Simulation summary

| crystal | symmetry | method | remark | result |
|---|---|---|---|---|
| MnU2N3 | #71 | r2SCAN | - | R(450 nm) 35 %; R(550 nm) 38 %; R(633 nm) 37 %; R(650 nm) 37 % |
| Mg2Pd6Te | #189 | r2SCAN | metallic, and in good metals electrons carry most of the heat | B/G 3.44; longitudinal elastic wave velocity (vl) 4.34 km/s; transverse elastic wave velocity vt 1.99 km/s; mean sound velocity vm 2.24 km/s; Debye temperature 263 K; glass limit of κ_lat 0.72 W/(m K) |